Calculated properties

amorphous InGaZnO<sub>4</sub> generated with a cooling rate of 270 K/ps, O vacancy holding one H (charge 0; with one electron trapped on metals) | LAK on r2SCAN geometries (remark: not checked against measurements; a learned potential made the glass; such forms are almost never the stable ones; some sites may ionize in a larger cell; some sites aren't minima in HSE06) | standard deviation of the full EPR spectrum due to In, Ga and H hyperfine coupling, averaged over 11 sites: 446.5 mT | lowest root-mean-square width of the overall ESR hyperfine envelope from In, Ga and H nuclei among 11 sites: 103.3 mT | SD of the complete ESR hyperfine pattern from In, Ga and H (maximum of 11 sites): 757.4 mT | 1σ spread over 11 sites in the rms width of the full EPR spectrum due to In, Ga and H hyperfine splittings: 221.1 mT
amorphous indium-gallium oxide (2:1 In:Ga), O vacancy (charge +1; the missing O was bonded to 2 In and 2 Ga; nearest metals Ga at 1.8 Å, Ga at 1.9 Å, In at 2.6 Å, In at 2.9 Å and Ga at 3.4 Å) | r²SCAN (remark: not checked against measurements; a learned potential made the glass; this form is never the stable one in HSE06) | second-moment width √M<sub>2</sub> of the full In, Ga and H ESR hyperfine envelope: 66.2 mT | square root of the second central moment of the full EPR spectrum due to In, Ga and H hyperfine interactions without the nucleus contributing most: 15.9 mT | fractional spin participation ratio in a supercell of approximately 180 atoms: 0.041
amorphous indium-gallium oxide (1:5 In:Ga), O vacancy (charge +1; the missing O was bonded to 4 Ga; nearest metals Ga at 1.9 Å, Ga at 2.2 Å, Ga at 2.3 Å, Ga at 2.4 Å and Ga at 3.5 Å) | HSE06 on r2SCAN geometries (remark: not checked against measurements; a learned potential made the glass; it may ionize in a larger cell; this form is never the stable one in HSE06) | second-moment width √M<sub>2</sub> of the full In, Ga and H ESR hyperfine envelope: 81.5 mT | square root of the second central moment of the full EPR spectrum due to In, Ga and H hyperfine interactions without the nucleus contributing most: 20.1 mT | fractional spin participation ratio in a supercell of approximately 180 atoms: 0.033
a-In–Ga–Zn–O with cation ratio In:Ga:Zn = 2:3:1, O vacancy (charge +1; the missing O was bonded to 1 In and 2 Ga; nearest metals Ga at 1.8 Å, In at 2.3 Å, Ga at 2.6 Å, Ga at 3.4 Å and Ga at 3.8 Å) | r²SCAN (remark: not checked against measurements; a learned potential made the glass; this form is never the stable one in HSE06) | second-moment width √M<sub>2</sub> of the full In, Ga and H ESR hyperfine envelope: 106.7 mT | square root of the second central moment of the full EPR spectrum due to In, Ga and H hyperfine interactions without the nucleus contributing most: 40.1 mT | fractional spin participation ratio in a supercell of approximately 170 atoms: 0.030
amorphous In-Ga-Zn oxide (In:Ga:Zn = 1:3:6), O vacancy (charge +1; the missing O was bonded to 1 In, 1 Ga and 1 Zn; nearest metals Ga at 2.1 Å, In at 2.1 Å, Zn at 2.5 Å, Zn at 3.2 Å and Ga at 3.4 Å) | r²SCAN (remark: not checked against measurements; a learned potential made the glass; this form is never the stable one in HSE06) | second-moment width √M<sub>2</sub> of the full In, Ga and H ESR hyperfine envelope: 115.6 mT | square root of the second central moment of the full EPR spectrum due to In, Ga and H hyperfine interactions without the nucleus contributing most: 56.4 mT | fractional spin participation ratio in a supercell of approximately 150 atoms: 0.037
amorphous indium-gallium oxide (3:1 In:Ga), O vacancy (charge +1; the missing O was bonded to 3 In; nearest metals In at 2.1 Å, In at 2.3 Å, In at 2.4 Å, In at 2.8 Å and Ga at 3.7 Å) | r²SCAN (remark: not checked against measurements; a learned potential made the glass; it may ionize in a larger cell; this form is never the stable one in HSE06) | second-moment width √M<sub>2</sub> of the full In, Ga and H ESR hyperfine envelope: 152.6 mT | square root of the second central moment of the full EPR spectrum due to In, Ga and H hyperfine interactions without the nucleus contributing most: 84.8 mT | fractional spin participation ratio in a supercell of approximately 180 atoms: 0.097
amorphous In-Zn oxide (In:Zn = 1:5), O vacancy holding two H (charge +1; as two H on metals; the missing O was bonded to 4 Zn; nearest metals Zn at 1.8 Å, Zn at 1.9 Å, Zn at 2.3 Å, Zn at 2.4 Å and Zn at 3.1 Å) | r²SCAN (remark: not checked against measurements; a learned potential made the glass; the structure isn't a minimum in HSE06; this form is never the stable one in HSE06) | second-moment width √M<sub>2</sub> of the full In, Ga and H ESR hyperfine envelope: 10.3 mT | square root of the second central moment of the full EPR spectrum due to In, Ga and H hyperfine interactions without the nucleus contributing most: 6.1 mT | fractional spin participation ratio in a supercell of approximately 150 atoms: 0.085
amorphous In-Zn oxide (In:Zn = 1:2), O vacancy (charge +1; the missing O was bonded to 2 In and 2 Zn; nearest metals In at 2.0 Å, Zn at 2.3 Å, Zn at 2.5 Å, In at 2.7 Å and Zn at 3.2 Å) | HSE06 on r2SCAN geometries (remark: not checked against measurements; a learned potential made the glass; it may ionize in a larger cell; this form is never the stable one in HSE06) | second-moment width √M<sub>2</sub> of the full In, Ga and H ESR hyperfine envelope: 222.1 mT | square root of the second central moment of the full EPR spectrum due to In, Ga and H hyperfine interactions without the nucleus contributing most: 11.2 mT | fractional spin participation ratio in a supercell of approximately 160 atoms: 0.058